Task: estimate the rev-vdW-DF2 result for the reaction SiH3CH3* → SiH2CH3* + H* on Si-terminated CoSi2(111) precovered with 1.3 iPr-amd per nm² (1.49 nm² cell, iPr-amd: N,N'-diisopropylacetamidinate).
Answer: length of the breaking Si-H bond in the transition state 1.57 Å, imaginary frequency of the transition state (magnitude, rigid slab) 106 cm⁻¹, net Bader charge on the adsorbate in the activated complex -0.03 e and zero-point energy correction to the forward activation energy -0.04 eV

Task: estimate the PBEsol ΔSCF on r2SCAN+rVV10 geometries result for an O atom (bonded to C and Ir, and to Ir of the surface; one of 3 alike) of intact adsorbed Ir(acac)3 on bare Ir(111) surface (adsorption density 0.63 nm⁻²) (remark: not checked against measurements).
Answer: core-level O 1s binding-energy shift (relative to O bonded to C and Ir in gaseous Ir(acac)3, after adding the adsorbate-free surface's work function) 0.06 eV